Calculated properties

LAK on r2SCAN geometries gives an O atom (bonded to 2 In, 1 Ga and 1 Zn; 3.17 Å from the defect) at an O vacancy (charge +2; the missing O was bonded to 1 In, 2 Ga and 1 Zn; nearest metals In at 2.2 Å, Zn at 2.4 Å, Ga at 2.5 Å, Ga at 2.8 Å and In at 3.1 Å) in amorphous InGaZnO4 (cooled at 3 K/ps) (remark: such values missed their lab check; a learned potential made the glass) a NQCC C_Q for ¹⁷O of 3.91 MHz.
ωB97M-V//ωB97X-D3(BJ) gives the dipolar dissociation (DD) channel e⁻ + C₂H₃ → [CH]⁻ + [CH₂]⁺ + e⁻ (gas phase) (parent molecule: vinyl radical) (remark: not checked against measurements) a thermochemical reaction threshold ΔE(0 K) of 16.09 eV.